First-principles data

compound & system & method & bond distance from copper to the nearest carboxyl oxygen of the ligand [Å] & longest bond distance between Cu and a carboxyl O of the ligand [Å] & distance between copper and the coordinated water oxygen [Å] \\
\hline
aqueous-phase [Cu(C$_4$H$_4$O$_4$)(H$_2$O)]− & distorted T-shaped, singlet, ligand bound by 2 carboxyl O; ligand, in any protonation state: succinate & B3LYP-D4/C-PCM with no outer waters & 1.937 & 2.181 & 1.992 \\